Crystal	Space group	Case	Method	Remark	Result
Hf$_{2}$N	P$\bar{3}$m1	-	BEEF-vdW	-	V/N 15.6 Å³/atom
TiNbGe	Pmmn	-	PBEsol	-	electron-phonon resistivity at 300 K 27.8 μΩ-cm
Fr2AsIBr4	I4mm	-	HSE06	-	θ$_{D}$^el 93.17 K
CaSc$_{2}$TiO$_{6}$	R$\bar{3}$	in the CaSc$_{2}$HfO$_{6}$ lattice	r2SCAN	-	calculated smallest valence-to-conduction band gap at the same k-point 3.826 eV
Hg$_{2}$Mg$_{2}$Se$_{3}$Te	P$\bar{4}$m2	-0.8% biaxial strain parallel to (100)	r2SCAN	without LO-TO splitting	highest Γ-point phonon frequency 293 1/cm
Cs2InGaH4	Amm2	-	PET-OMAD-S+D3(BJ) (machine-learned potential)	-	V/N 21.9 Å³/atom
TaNi6Al	P4/mmm	-	PBEsol+DMFT	-	calculated energy gap 0.00 eV
Ag$_{2}$HgGeS$_{3}$Te	Cm	+1.5% biaxial strain parallel to (001)	optPBE-vdW	-	V/N 26.3 Å³/atom
MgCd$_{2}$HgS$_{4}$	I$\bar{4}$2m	-	r2SCAN+D4	-	directional harmonic mean hole mass ⟨1/m$_{h}$*⟩⁻¹ 0.510 mₑ
BaSrAu2Ga2Sn4	Amm2	-	rVV10	-	calculated energy gap 0.00 eV
ZnGa$_{2}$SiN$_{4}$	I$\bar{4}$2m	in the ZnGa$_{2}$GeN$_{4}$ lattice	GW (G0W0 from HSE06)	-	calculated smallest valence-to-conduction band gap at the same k-point 4.078 eV
Sc$_{4}$In$_{2}$AsTe	Cmmm	-	PET-OMat-S (machine-learned potential)	without LO-TO splitting	highest Γ-point phonon frequency 226 1/cm